Simulation summary

When intermetallic Ba<sub>5</sub>Zn<sub>4</sub>In (P4/mmm) is calculated with r2SCAN meta-GGA, the interband part of Im ε(ω) at a photon energy of 0.5 eV is 46, the interband part of Im ε(ω) at a photon energy of 0.75 eV is 33, the interband part of Im ε(ω) at a photon energy of 1 eV is 25, the interband part of Im ε(ω) at a photon energy of 1.25 eV is 17, the interband part of Im ε(ω) at a photon energy of 1.5 eV is 13 and the interband part of Im ε(ω) at a photon energy of 2 eV is 14.
When the iron nickel silicide FeNiSi (P6<sub>3</sub>/mmc) is calculated with r2SCAN meta-GGA, the modulus of rigidity is 61.1 GPa, the elastic modulus is 166 GPa, the Poisson's ratio is 0.36, the calculated density is 7.07 g cm⁻³, the modulus of hydrostatic compression is 194 GPa and the elastic anisotropy index Aᵁ is 1.1.
We ran r2SCAN meta-GGA on Ir-193 Mossbauer data on intermetallic Sr<sub>2</sub>Ir<sub>3</sub>InSn<sub>4</sub> (P-4m2) and found that its average Mössbauer isomer shift (IS) referenced to iridium metal is -0.17 mm/s.
When the platinum gold sulfide Pt<sub>2</sub>AuS<sub>4</sub> (P2/m) is calculated with r2SCAN meta-GGA, the electron effective mass m<sub>n</sub>* (density of states) is 0.50 m_0, the effective density of states in the conduction band at room temperature is 8.9e+18 cm^-3, the energy difference between the first and second conduction bands is 0.16 eV, the m<sub>h</sub>* is 0.90 m_0, the DOS effective mass m*<sub>DOS</sub> (holes) is 1.1 m_0 and the effective density of states in the valence band at room temperature is 3.1e+19 cm^-3.